DFT results

CaAgZnSi2 (I-4m2), +3% biaxial strain in the (001) plane, other dimensions held; PBEsol+SOC; density of states within about 0.2 eV of the Fermi level 0.227 states/eV per atom